formula	symmetry	method	formation energy [eV/atom]
V2InN	No. 194	DFT (r2SCAN)	-0.73
Li5ReN4	No. 59	r2SCAN+rVV10	-0.81
Y12Bi3SbO28	C2/m	r2SCANh	-3.06
Y7MnAl24O48	No. 1	DFT (r2SCAN)	-3.37